Crystal & Symmetry & System & Functional & Calculated lowest direct bandgap [eV] \\
\hline
TeBr$_{3}$ & Cm & - & HSE06+D3 & 2.933 \\
InAl3As2Sb2 & R3m & -1.5% biaxial strain in the (0001) plane & AM05 & 0.388 \\